- AlB3P2As2 (P3m1), -1% biaxial strain in the (0001) plane: PET-OMat-S (machine-learned potential) V/N 14.4 Å³ per atom
- Ca3MoO6 (R-3): PET-OMat-S (machine-learned potential) V/N 14.2 Å³ per atom